Calculated properties

Compound	System	Theory	Remark	Infrared intensity (per cell, summed over both in-plane directions) [km/mol]
bare Si(001)-2×1	band of the Si-H stretch of SiH bonded to three Si (one mode per cell) at the reacting site after the step SiH3Cl(g) → SiH2Cl* + H* (at the two atoms of one dimer (bare Si and bare Si)), 2.4 nm² cell	DFT (PBEsol)	not checked against measurements; the product may have lower forms; rough, from few k-points	8.6